Relaxed structures from a DFT study of these cases:
- a 2-atom Bi cluster on monolayer MoSe2
- a single Bi adatom on monolayer MoSe2
- a 3-atom Bi cluster on monolayer MoSe2
- a 4-atom Bi cluster on monolayer MoSe2
- a 5-atom Bi cluster on monolayer MoSe2
- a 6-atom Bi cluster on monolayer MoSe2

They can include metastable forms and reference structures, such as a clean host or a free molecule. Learned potentials proposed many of the starting structures, and made any amorphous part.

A slab (Bi6Mo16Se32), relaxed in PBEsol:
54
Lattice="13.0708 0 0 6.5354 11.3196 0 0 0 21.5617" pbc="T T F"
Se 1.639 0.945 1.947
Se 11.433 0.943 1.95
Se 9.805 3.773 1.946
Se 11.439 6.607 1.949
Se 6.535 9.427 1.947
Se 4.906 0.947 1.957
Se 8.17 0.94 1.955
Se 3.27 3.772 1.96
Se 6.529 3.773 1.957
Se 13.068 3.772 1.953
Se 4.903 6.602 1.957
Se 8.162 6.6 1.955
Se 14.705 6.604 1.955
Se 9.805 9.434 1.952
Se 13.073 9.437 1.956
Se 16.337 9.434 1.957
Mo 3.269 0.001 3.615
Mo 6.538 0.003 3.621
Mo 9.803 0.001 3.621
Mo 4.903 2.827 3.627
Mo 8.172 2.828 3.609
Mo 11.434 2.828 3.616
Mo 14.699 2.826 3.615
Mo 6.529 5.657 3.626
Mo 9.806 5.664 3.608
Mo 13.068 5.66 3.616
Mo 16.339 5.665 3.618
Mo 4.902 8.491 3.618
Mo 8.169 8.49 3.614
Mo 11.438 8.492 3.616
Mo 14.704 8.49 3.62
Mo 6.539 11.315 3.603
Se 1.63 0.939 5.277
Se 4.904 0.941 5.287
Se 11.445 0.935 5.272
Se 8.178 0.957 5.295
Se 3.257 3.776 5.277
Se 6.543 3.764 5.292
Se 9.795 3.775 5.267
Se 13.066 3.773 5.283
Se 4.899 6.608 5.289
Se 8.172 6.605 5.279
Se 11.436 6.605 5.28
Se 14.701 6.602 5.282
Se 6.537 9.435 5.277
Se 9.803 9.433 5.277
Se 13.071 9.433 5.282
Se 16.339 9.432 5.283
Bi 10.234 2.276 8.238
Bi 4.99 3.009 8.162
Bi 9.382 4.386 10.046
Bi 6.267 4.784 10.065
Bi 9.009 1.476 10.731
Bi 5.891 1.862 10.663

A slab (Bi6Mo16Se32), relaxed in rev-vdW-DF2:
54
Lattice="13.2148 0 0 6.6074 11.4444 0 0 0 21.7994" pbc="T T F"
Se 4.959 0.947 1.979
Se 8.256 0.948 1.98
Se 1.652 0.953 1.983
Se 11.564 0.951 1.982
Se 3.306 3.814 1.984
Se 6.607 3.816 1.969
Se 9.908 3.816 1.987
Se 13.216 3.819 1.981
Se 4.958 6.681 1.983
Se 8.259 6.679 1.984
Se 11.565 6.678 1.988
Se 14.862 6.678 1.986
Se 6.608 9.539 1.987
Se 9.913 9.538 1.989
Se 13.214 9.534 1.988
Se 16.517 9.539 1.988
Mo 4.974 2.852 3.646
Mo 8.24 2.853 3.648
Mo 6.607 5.715 3.65
Mo 0 0.001 3.659
Mo 3.305 0.004 3.658
Mo 9.91 0.004 3.658
Mo 11.571 2.856 3.651
Mo 14.861 2.858 3.653
Mo 9.911 5.733 3.66
Mo 13.215 5.723 3.663
Mo 16.519 5.733 3.654
Mo 8.259 8.586 3.658
Mo 11.563 8.584 3.661
Mo 14.866 8.584 3.66
Mo 18.171 8.586 3.658
Mo 13.214 11.442 3.659
Se 1.653 0.952 5.335
Se 4.959 0.956 5.335
Se 8.255 0.955 5.335
Se 11.563 0.953 5.334
Se 3.313 3.812 5.297
Se 6.606 3.809 5.346
Se 9.905 3.808 5.295
Se 13.215 3.811 5.334
Se 4.961 6.676 5.331
Se 8.25 6.677 5.332
Se 11.56 6.677 5.344
Se 14.871 6.676 5.341
Se 6.607 9.538 5.333
Se 9.911 9.541 5.335
Se 13.215 9.537 5.335
Se 16.519 9.541 5.334
Bi 10.725 4.245 8.202
Bi 15.667 4.293 8.209
Bi 8.68 5.999 9.197
Bi 4.989 2.923 9.252
Bi 8.131 3.094 9.338
Bi 4.557 5.848 9.365

A slab (Bi6Mo16Se32), relaxed in PBEsol:
54
Lattice="13.0708 0 0 6.5354 11.3196 0 0 0 21.5617" pbc="T T F"
Se 4.896 0.941 1.95
Se 8.172 0.939 1.946
Se 6.532 3.776 1.946
Se 9.803 3.775 1.947
Se 1.634 0.945 1.958
Se 11.438 0.943 1.954
Se 3.262 3.771 1.952
Se 13.074 3.774 1.962
Se 4.903 6.605 1.952
Se 8.172 6.604 1.954
Se 11.438 6.604 1.963
Se 14.705 6.603 1.953
Se 6.536 9.434 1.956
Se 9.806 9.432 1.958
Se 13.066 9.428 1.952
Se 16.341 9.434 1.953
Mo 0 0.001 3.619
Mo 3.268 0 3.621
Mo 6.535 0 3.609
Mo 9.803 0.001 3.617
Mo 1.636 2.829 3.624
Mo 4.901 2.829 3.611
Mo 8.166 2.828 3.605
Mo 11.431 2.831 3.614
Mo 3.27 5.659 3.613
Mo 6.537 5.659 3.615
Mo 9.801 5.655 3.617
Mo 13.077 5.663 3.625
Mo 4.902 8.49 3.618
Mo 8.171 8.489 3.618
Mo 11.438 8.492 3.624
Mo 14.705 8.491 3.613
Se 1.634 0.941 5.286
Se 4.906 0.945 5.277
Se 8.165 0.945 5.274
Se 11.435 0.949 5.282
Se 3.273 3.775 5.282
Se 6.535 3.77 5.274
Se 9.793 3.766 5.277
Se 13.067 3.772 5.288
Se 4.903 6.601 5.279
Se 8.171 6.6 5.282
Se 11.437 6.602 5.29
Se 14.713 6.608 5.281
Se 6.535 9.432 5.281
Se 9.8 9.434 5.285
Se 13.075 9.438 5.282
Se 16.337 9.434 5.279
Bi 11.652 3.214 8.523
Bi 14.324 4.667 8.488
Bi 10.207 5.852 8.537
Bi 12.881 7.306 8.485
Bi 13.622 6 11.116
Bi 10.984 4.548 11.156

A slab (Bi6Mo16Se32), relaxed in rev-vdW-DF2:
54
Lattice="13.2148 0 0 6.6074 11.4444 0 0 0 21.7994" pbc="T T F"
Se 8.259 0.95 1.981
Se 1.652 0.952 1.989
Se 4.952 0.952 1.986
Se 11.565 0.952 1.985
Se 3.303 3.813 1.982
Se 6.604 3.817 1.981
Se 9.91 3.814 1.975
Se 13.216 3.817 1.986
Se 4.958 6.678 1.985
Se 8.259 6.679 1.985
Se 11.565 6.676 1.986
Se 14.868 6.676 1.98
Se 6.609 9.538 1.991
Se 9.909 9.538 1.989
Se 13.213 9.537 1.983
Se 16.521 9.538 1.985
Mo 8.256 2.86 3.647
Mo 0 0.001 3.662
Mo 3.303 0 3.663
Mo 6.607 0 3.655
Mo 9.91 0.001 3.657
Mo 1.654 2.86 3.658
Mo 4.955 2.861 3.655
Mo 11.557 2.861 3.651
Mo 3.305 5.722 3.653
Mo 6.608 5.721 3.657
Mo 9.909 5.718 3.651
Mo 13.221 5.726 3.66
Mo 4.956 8.583 3.66
Mo 8.26 8.583 3.662
Mo 11.563 8.585 3.658
Mo 14.867 8.585 3.653
Se 1.652 0.956 5.336
Se 4.958 0.955 5.331
Se 8.258 0.956 5.328
Se 11.56 0.959 5.331
Se 3.305 3.815 5.33
Se 6.609 3.812 5.328
Se 9.904 3.811 5.322
Se 13.213 3.814 5.328
Se 4.955 6.674 5.331
Se 8.263 6.671 5.331
Se 11.562 6.675 5.329
Se 14.874 6.68 5.326
Se 6.607 9.536 5.334
Se 9.913 9.536 5.336
Se 13.216 9.538 5.33
Se 16.517 9.537 5.331
Bi 14.487 4.719 8.63
Bi 13.031 7.391 8.625
Bi 11.781 3.251 8.665
Bi 10.323 5.921 8.675
Bi 11.105 4.604 11.318
Bi 13.778 6.069 11.278
